Simulation summary

Task: estimate the r2SCAN result for La2RhPtGe4 in Amm2.
Answer: permittivity at 633 nm (ε1) 0.68 and permittivity at 633 nm (ε2) 14

Task: estimate the r²SCAN with spin–orbit coupling result for SrGe5Br12 in C2/m.
Answer: valence spin splitting 0.00 meV, valence spin splitting coefficient α 0.00 eV Å, conduction spin splitting 0.00 meV and conduction spin splitting coefficient α 0.00 eV Å

Q: What does r2SCAN give for CrNiRuRh in Pmmm?
A: The permittivity at 633 nm (ε1) is -2.1 and the permittivity at 633 nm (ε2) is 48.

Task: estimate the r²SCAN+rVV10 result for KCuPaSe3 in Cmcm.
Answer: electrons per atom (filled shells, K 3p) 6.0, band centre from the valence band top (filled shells, K 3p) -14.72 eV, electrons per atom (filled shells, Cu 3d) 9.7, band centre from the valence band top (filled shells, Cu 3d) -2.80 eV, electrons per atom (filled shells, Pa 6d) 2.5 and electrons per atom (filled shells, Pa 5f) 1.9

Q: What does r2SCAN give for CaPdAg3 in P2_1/m?
A: The plasma frequency is 5.26 eV, the rms Fermi velocity is 7.99 ×10⁵ m/s, the resistivity times mean free path is 14.9 ×10⁻¹⁶ Ω m², the lowest plasma frequency is 5.04 eV, the highest plasma frequency is 5.48 eV and the resistivity times mean free path along best axis is 13.9 ×10⁻¹⁶ Ω m².

Q: What does r2SCAN give for Cu2Au5 in C2/c?
A: The field gradient Vzz (Cu) is -0.47 ×10²¹ V/m², the field gradient's asymmetry (Cu) is 0.14, the quadrupole coupling size (Cu) is 2.51 MHz and the highest NQR line (Cu) is 1.26 MHz.

Task: estimate the r2SCAN result for Zr2AlN in R-3m.
Answer: absorption of a small sphere in water (400 to 700 nm) 14 μm²/μm³ and absorption of a small sphere in water (700 to 1350 nm) 5.1 μm²/μm³

Task: estimate the r2SCAN result for RhPd14Zn in Amm2.
Answer: electrons per atom (filled shells, Rh 4d) 8.2, band centre from the Fermi level (filled shells, Rh 4d) -2.39 eV, electrons per atom (filled shells, Pd 4d) 9.3, band centre from the Fermi level (filled shells, Pd 4d) -2.62 eV, electrons per atom (filled shells, Zn 3d) 10 and band centre from the Fermi level (filled shells, Zn 3d) -6.94 eV

Q: What does HSE06 give for BaCuTaSe4 in P2_1/m?
A: The calculated least direct gap is 1.89 eV, the calculated band gap with spin-orbit coupling is 1.71 eV and the calculated least direct gap with spin-orbit coupling is 1.88 eV.

Task: estimate the r2SCAN result for La5Mg2In in I4/mmm.
Answer: plasma frequency 2.30 eV, rms Fermi velocity 2.33 ×10⁵ m/s, resistivity times mean free path 23.0 ×10⁻¹⁶ Ω m², lowest plasma frequency 2.25 eV, highest plasma frequency 2.40 eV and resistivity times mean free path along best axis 21.4 ×10⁻¹⁶ Ω m²

Q: What does r2SCAN give for BaIr2AsP in I4mm?
A: The colour CIELAB (L*) is 68, the colour CIELAB (a*) is 3, the colour CIELAB (b*) is 4 and the colour CIELAB (C*) is 5.

Q: What does r²SCAN+U give for NaMnCm3Ti3O12 in P1?
A: The largest spin moment within a sphere is 6.38 μB.